Computed values

HSE06 + one-dimensional multiphonon theory gives an interstitial niobium atom in Si (total magnetic moment 3 μB for q = +2 and 2 μB for q = +1) (remark: such values missed their lab check badly, and real capture can be far faster) a direct multiphonon capture cross-section at 300 K (hole capture at charge +1) of 1.2e-17 cm², a direct multiphonon capture cross-section at 150 K (hole capture at charge +1) of 2.9e-18 cm², a direct multiphonon capture cross-section at 450 K (hole capture at charge +1) of 2.5e-17 cm², a direct multiphonon capture coefficient at 300 K (hole capture at charge +1) of 1.9e-10 cm³/s and an activation energy of the capture cross-section near 300 K (hole capture at charge +1) of 0.05 eV.
HSE06 + Boltzmann transport with a constant relaxation time predicts that LaNiZn (P-62m) (r2SCAN structure) (remark: the same calculation in r2SCAN missed its lab check on Hall coefficients for a constant mean free path) has an ordinary weak-field Hall coefficient at 295 K (negative if electron-like) (field along a) of -2.75 ×10⁻¹⁰ m³/C, an ordinary weak-field Hall coefficient at 295 K (negative if electron-like) (field along c) of -0.007 ×10⁻¹⁰ m³/C and an ordinary weak-field Hall coefficient at 295 K (negative if electron-like) (averaged over directions) of -1.83 ×10⁻¹⁰ m³/C.
PBE0-D3(BJ)//ωB97X-D3(BJ) gives the gas-phase dissociative electron attachment e⁻ + GeF4(PMe3) → GeF3(PMe3) + F⁻ (remark: not checked against measurements) a thermochemical threshold energy at 0 K of 1.81 eV.
r2SCAN+rVV10 gives B4-type AlN with 16.7% of its cation sites occupied by In, columnar dopant ordering along the c axis (free of stress, Al40In8N48 per cell, coherent 180° polarization switching through the hexagonal layered form) a volume per cation site (at the transition state) of 21.12 Å³, a c/a ratio (at the transition state) of 1.294 and a calculated band gap (at the transition state) of 2.58 eV.
r2SCAN+rVV10 gives Hf(NMe2)4 adsorbed on bare β-Ga2O3(010) (coverage 0.73 per nm², intact) (remark: partly dissociated, with a bond stretched by over 18%; the surface is metastable, as it has a lower form; a bond of the surface opens) a net Bader charge on the adsorbate of 0.40 e and a vacuum level shift on adsorption of -1.43 eV.
LAK on r2SCAN geometries gives a Ga atom (bonded to 4 O; 2.91 Å from the defect) at interstitial H (charge +1; as a hydroxyl; nearest metals Ga at 2.3 Å, Zn at 2.5 Å, In at 2.6 Å, In at 2.9 Å and Ga at 2.9 Å) in a-InGaZnO (In:Ga:Zn = 1:3:6) (remark: such values missed their lab check; a learned potential made the glass) a quadrupole coupling C_Q of ⁷¹Ga of -21.9 MHz.
optB88-vdW//rev-vdW-DF2 gives CH2CHC(O)CHC adsorbed on Ru(0001) (remark: the same calculation in rev-vdW-DF2 missed its lab check) a formation energy (against CH4(g), H2O(g) and H2(g)) of 4.16 eV.
ωB97M-V//r2SCAN+rVV10 gives the ligand transfer F* + BCl3 → Cl* + BFCl2, which hands Cl to the added Al atom (originally bonded to 5 F) on (01-12) face of α-AlF3 after addition of one AlF3 formula unit (cell area 1.92 nm²) (remark: r2SCAN+rVV10 missed its lab check on barriers; a higher saddle may lie on the way; much of the barrier may be the way back from a partly reacted state; the barrier may be largely the molecule's release from another site) an activation barrier (from the adsorbed state) of 1.19 eV, a transition-state energy (relative to the separated reactants) of 0.14 eV, a reverse barrier (from the adsorbed products) of 0.88 eV and an overall barrier (largest rise from any state to a later one, desorption included) of 1.19 eV.